Computed values

PBEsol ΔSCF on HSE06 geometries gives an O atom (bonded to 2 Ga at 1.86 to 1.91 Å, 1 Zn at 1.93 Å and 1 In at 2.27 Å; 4.5 Å from the defect's centre; 4.8 Å into the amorphous InGaZnO4 from the interface) at an O vacancy with added 2 H (charge +2; 5.1 Å into the amorphous InGaZnO4 from the interface) in a stack of a-HfO2 on a-InGaZnO4 (remark: atoms' shifts narrowly missed their lab check; one small model of the interface; includes a wider rearrangement of the stack; the passivant doesn't stay bonded at the defect) an O 1s BE shift (reference: mean peak position inside the amorphous InGaZnO4, defect absent) of 0.46 eV, an O 1s core-level shift in the initial-state approximation, relative to the average for atoms inside the amorphous InGaZnO4 in the absence of the defect of 0.21 eV and an O 1s binding energy shift arising from final-state effects, relative to the average line inside the amorphous InGaZnO4 in the absence of the defect of 0.25 eV.
LAK ΔSCF on r²SCAN geometries gives an O atom (neighbours Zn at 1.97 Å (which has 4 O), In at 2.10 Å (5 O), Zn at 2.10 Å (4 O), In at 2.33 Å (6 O); 1.61 Å from the defect) at an O vacancy (charge +2; the missing O was bonded to 1 In and 2 Zn; nearest metals Zn at 2.0 Å, Zn at 2.1 Å, In at 2.3 Å, Zn at 3.2 Å and In at 3.6 Å) in amorphous indium zinc oxide with an atomic In:Zn ratio of 5:1 (remark: not checked against measurements; a learned potential made the glass; without the cell's charged background, about 0.2 eV higher per unit of positive charge) an O 1s XPS binding energy shift vs. the mean over O atoms in the defect-free film of 0.39 eV.